Computed values

RuMg7Y3 (P63/mmc, no. 194), calcium dissolved at low concentration by r²SCAN (remark: it replaces Mg; with a chemical potential of -0.08 eV for the replaced atom) → ΔH_sol (elemental solute reference) -0.29 eV
Bi2MnSr (I4/mmm, no. 139), lanthanum dissolved at low concentration by r²SCAN+rVV10 (remark: it replaces Sr; with a chemical potential of -2.27 eV for the replaced atom) → ΔH_sol (elemental solute reference) -2.63 eV
Pd7Se2 (P21/c, no. 14), vanadium dissolved at low concentration by r²SCAN (remark: it replaces Se; with a chemical potential of -0.8 eV for the replaced atom) → ΔH_sol (elemental solute reference) -0.63 eV
Y5In2Bi2 (Cmce), dilute Al solute by r²SCAN+rVV10 (remark: it replaces In; with a chemical potential of -1.31 eV for the replaced atom) → ΔH_sol (elemental solute reference) -0.88 eV
L12 scandium trialuminide (Pm-3m, no. 221), silver dissolved at low concentration by r²SCAN (remark: it replaces Al; with a chemical potential of -0.33 eV for the replaced atom) → ΔH_sol (elemental solute reference) -0.17 eV
pyrochlore bismuth iridate, silicon dissolved at low concentration by r²SCAN (remark: it replaces Bi; with a chemical potential of -1.61 eV for the replaced atom) → ΔH_sol (elemental solute reference) -6.22 eV
ZrSi2-type hafnium disilicide, chromium dissolved at low concentration by r²SCAN (remark: it replaces Hf; with a chemical potential of -1.71 eV for the replaced atom) → ΔH_sol (elemental solute reference) 0.75 eV
LaIrIn2 (Cmcm), dilute Cu solute by r²SCAN (remark: it replaces Ir; with a chemical potential of -0.8 eV for the replaced atom) → ΔH_sol (elemental solute reference) 0.29 eV
orthorhombic Al6Mn, magnesium dissolved at low concentration by r²SCAN (remark: it replaces Al; with a chemical potential of 0.0 eV for the replaced atom) → ΔH_sol (elemental solute reference) 0.40 eV
Sr2CoScAsO3 (P4/nmm), dilute Si solute by r²SCAN (remark: it replaces Sc; with a chemical potential of -4.69 eV for the replaced atom) → ΔH_sol (elemental solute reference) -2.28 eV
Pd2Mg5 (P63/mmc, no. 194), gold dissolved at low concentration by r²SCAN (remark: it replaces Pd; with a chemical potential of -1.46 eV for the replaced atom) → ΔH_sol (elemental solute reference) -1.49 eV
Ru3W (P-6m2, no. 187), manganese dissolved at low concentration by r²SCAN (remark: it replaces W; with a chemical potential of 0.0 eV for the replaced atom) → ΔH_sol (elemental solute reference) -0.27 eV
fcc Ir (Fm-3m), dilute Sr solute by r²SCAN (remark: it replaces Ir) → ΔH_sol (elemental solute reference) 3.12 eV, solution enthalpy at the solid solubility limit 4.26 eV, volume change ΔV 10.2 Å³ per solute atom, binding energy E_b of the most strongly bound adjacent solute–vacancy pair 0.70 eV
γ-titanium aluminide, silicon dissolved at low concentration by r²SCAN (remark: it replaces Al; with a chemical potential of -0.74 eV for the replaced atom) → ΔH_sol (elemental solute reference) -1.07 eV
EuTlS2 (R-3m, no. 166), aluminum dissolved at low concentration by r²SCAN+rVV10 (remark: it replaces Eu; with a chemical potential of -5.21 eV for the replaced atom) → ΔH_sol (elemental solute reference) -2.65 eV
CuZr4P (P4/mcc, no. 124), dilute B dopant on a P site by r²SCAN (remark: with a chemical potential of -3.6 eV for the replaced atom) → ΔH_sol (elemental solute reference) -1.40 eV
Zr4BN3 (Pm-3m, no. 221), copper dissolved at low concentration by r²SCAN (remark: it replaces B; with a chemical potential of -1.42 eV for the replaced atom) → ΔH_sol (elemental solute reference) 1.49 eV
RhHf (Pm-3m, no. 221), magnesium dissolved at low concentration by r²SCAN (remark: it replaces Hf; with a chemical potential of -0.45 eV for the replaced atom) → ΔH_sol (elemental solute reference) -0.58 eV
TiAl3 (titanium trialuminide) (I4/mmm, no. 139), cobalt dissolved at low concentration by r²SCAN (remark: it replaces Al; with a chemical potential of -0.34 eV for the replaced atom) → ΔH_sol (elemental solute reference) -0.08 eV
Ti8GeSi7 (P-1, no. 2), iridium dissolved at low concentration by r²SCAN (remark: it replaces Ge; with a chemical potential of 0.0 eV for the replaced atom) → ΔH_sol (elemental solute reference) 0.25 eV
WC-type niobium mononitride (P-6m2, no. 187), dilute Hf dopant on a Nb site by r²SCAN (remark: with a chemical potential of -1.63 eV for the replaced atom) → ΔH_sol (elemental solute reference) -1.97 eV
Cr2VC (Cmcm, no. 63), aluminum dissolved at low concentration by r²SCAN (remark: it replaces V; with a chemical potential of -1.2 eV for the replaced atom) → ΔH_sol (elemental solute reference) -0.43 eV
Rh4Si5 (P21/m), dilute Ga solute by r²SCAN (remark: it replaces Si; with a chemical potential of -0.1 eV for the replaced atom) → ΔH_sol (elemental solute reference) -0.26 eV
beta-divanadium nitride, copper dissolved at low concentration by r²SCAN (remark: it replaces V; with a chemical potential of -0.57 eV for the replaced atom) → ΔH_sol (elemental solute reference) 2.20 eV
Cr3Sr2As2O2 (I4/mmm, no. 139), aluminum dissolved at low concentration by r²SCAN (remark: it replaces Cr; with a chemical potential of -0.24 eV for the replaced atom) → ΔH_sol (elemental solute reference) -1.66 eV
C49 TiSi2 (Cmcm), dilute Se solute by r²SCAN (remark: it replaces Si; with a chemical potential of -0.05 eV for the replaced atom) → ΔH_sol (elemental solute reference) 1.19 eV
Al2Nb3C (P4132, no. 213), cobalt dissolved at low concentration by r²SCAN (remark: it replaces Al; with a chemical potential of -0.69 eV for the replaced atom) → ΔH_sol (elemental solute reference) 0.06 eV
Cu9Mg2Y (P63/mmc, no. 194), phosphorus dissolved at low concentration by r²SCAN (remark: it replaces Cu; with a chemical potential of -0.1 eV for the replaced atom) → ΔH_sol (elemental solute reference) -1.26 eV
Cu7Ni (Fm-3m, no. 225), silicon dissolved at low concentration by r²SCAN (remark: it replaces Cu; with a chemical potential of 0.0 eV for the replaced atom) → ΔH_sol (elemental solute reference) -0.76 eV
MnCoP (Pnma), dilute V solute by r²SCAN (remark: it replaces Mn; with a chemical potential of -0.91 eV for the replaced atom) → ΔH_sol (elemental solute reference) -1.28 eV
NbTi3N4 (Pm-3m, no. 221), dilute O dopant on a N site by r²SCAN (remark: with a chemical potential of -2.2 eV for the replaced atom) → ΔH_sol (elemental solute reference) -3.91 eV
SnCu3 (P63/mmc, no. 194), tantalum dissolved at low concentration by r²SCAN (remark: it replaces Cu; with a chemical potential of 0.0 eV for the replaced atom) → ΔH_sol (elemental solute reference) 1.12 eV